With r2SCAN+rVV10, we obtain for Cs2 Np1 S6 Sr2 (space group C2/m, monoclinic) a mean atoms-in-molecules (AIM) basin volume for Cs of 38.4 Å3, a mean atoms-in-molecules (AIM) basin volume for Sr of 19.1 Å3, a mean atoms-in-molecules (AIM) basin volume for Np of 17.3 Å3 and a mean atoms-in-molecules (AIM) basin volume for S of 35.0 Å3.
Calculations on Ag1 Ba2 Sb2 (space group C2/m, monoclinic) with r2SCAN+rVV10 yield an E_f of -0.99 eV/atom.
Calculations on Ba3 Mn1 O9 Sb2 (space group P-3m1, trigonal) with r2SCAN+U yield a mean atoms-in-molecules (AIM) basin volume for Ba of 21.6 Å3, a mean atoms-in-molecules (AIM) basin volume for Mn of 9.3 Å3, a mean atoms-in-molecules (AIM) basin volume for Sb of 9.0 Å3 and a mean atoms-in-molecules (AIM) basin volume for O of 13.1 Å3.
With r2SCAN+rVV10, we obtain for Br6 K1 Rh1 Tl2 (space group P2₁/c, monoclinic) a theoretical energy band gap of 1.48 eV.
Calculations on Au1 In1 Sr1 Zn2 (space group Imm2, orthorhombic) with r2SCAN yield an average volume per atom of 22.4 A^3/atom.
Calculations on Ta4AlGeC2 (space group P-6m2) with r2SCAN yield an imaginary part of the dielectric constant due to interband transitions at 3 eV of 15 and an imaginary part of the dielectric constant due to interband transitions at 5 eV of 9.6.
Calculations on Ba1 Ca1 O7 Ta2 (space group Immm, orthorhombic) with r2SCAN+SOC yield a spin splitting of the valence band of 0.00 meV, a VB spin-splitting coefficient α of 0.00 eV Å, a SOC-induced conduction-band spin splitting of 0.00 meV and a conduction band spin splitting parameter αc of 0.00 eV Å.
Calculations on Ag2 Ca1 Se2 (space group P-3m1, trigonal) with r2SCAN yield a B0 of 57 GPa.
Calculations on Ac1 Br1 O2 Pb1 (space group I4mm, tetragonal) with r2SCAN+rVV10 yield a mean atoms-in-molecules (AIM) basin volume for Pb of 24.8 Å3, a mean atoms-in-molecules (AIM) basin volume for Ac of 23.1 Å3, a mean atoms-in-molecules (AIM) basin volume for O of 14.5 Å3 and a mean atoms-in-molecules (AIM) basin volume for Br of 35.8 Å3.
Calculations on TlAlP4O12 (space group C2/m) with r2SCAN yield an electric field gradient Vzz at Tl of 4.32 ×10²¹ V/m², a Tl quadrupolar asymmetry parameter ηQ of 0.66, an electric field gradient Vzz at Al of -1.05 ×10²¹ V/m², an Al quadrupolar asymmetry parameter ηQ of 0.41, an unsigned quadrupole coupling constant (QCC) of Al of 3.73 MHz and a highest NQR transition frequency for Al of 1.08 MHz.
Calculations on the 193Ir Mössbauer spectrum of CdIrAsO6 (space group P-31c) with r2SCAN yield an Ir isomer shift relative to Ir metal of -0.08 mm/s.
Calculations on Br6 Fr2 K1 La1 (space group Fm-3m, cubic) with r2SCAN+rVV10 yield a La–Br nearest-neighbor distance of 2.90 Å, a K–Br nearest-neighbor distance of 3.06 Å and a Fr–Br nearest-neighbor distance of 4.22 Å.
Calculations on Au1 Ba2 Pd1 (space group P2₁/m, monoclinic) with r2SCAN yield an imaginary part of the dielectric constant due to interband transitions at 3 eV of 8.4 and an imaginary part of the dielectric constant due to interband transitions at 5 eV of 4.4.
With r2SCAN, we obtain for Am1 Na3 O12 Ta4 (space group Amm2, orthorhombic) an E_f of -2.94 eV/atom.
With r2SCAN, we obtain for Ca4DyO(BO3)3 (space group Cm) a conduction-band density-of-states effective mass of 0.67 m_0, a 300 K effective density of conduction-band states NC of 1.4e+19 cm⁻³, an energy separation to the next conduction band of 0.73 eV, a hole effective mass mh* of 3.9 m_0, a hole density-of-states effective mass of 4.6 m_0 and a hole effective density of states (Nv) at 300 K of 2.5e+20 cm⁻³.
Calculations on Fe1 Ga1 Rh1 Ta1 (space group F-43m, cubic) with r2SCAN yield an imaginary part of the dielectric constant due to interband transitions at 3 eV of 23 and an imaginary part of the dielectric constant due to interband transitions at 5 eV of 13.